{"formula": "Ag(111) slab, initially bare, with N surface coverage of 1.2 atoms per square nanometre", "case": "lateral cell area of 0.86 nm²", "xc": "r2SCAN+rVV10", "pre-modification mean Bader charge of surface Ag that becomes bonded to 1 added N [e]": -0.02, "mean atoms-in-molecules (AIM) Bader charge after the modification for surface Ag having 1 added N in its coordination shell [e]": 0.17, "average initial length of the Ag–Ag back bonds left unbroken by the modification, for surface Ag atoms that bond to 1 added N [Å]": 2.881, "mean d(Ag–Ag) of intact back bonds, post-modification, surface Ag with 1 added N [Å]": 2.922}
{"formula": "initially bare tetragonal SrTiO3(001), SrO-ended, after adsorbing 14.9 HCl per nm²", "case": "1.21 nm² cell", "xc": "r2SCAN+rVV10", "remark": "a lower structure may exist; a rebuilt layer, which a real surface needn't reach", "pre-modification mean Bader charge of surface Sr that becomes bonded to 3 added Cl [e]": 1.61, "mean atoms-in-molecules (AIM) Bader charge after the modification for surface Sr having 3 added Cl in its coordination shell [e]": 1.66, "mean Sr–O back-bond length before modification, for back bonds that stay intact, surface Sr bonded to 3 of the added Cl [Å]": 2.668, "final mean length of surviving Sr–O back bonds at surface Sr coordinated by 3 added Cl [Å]": 2.776}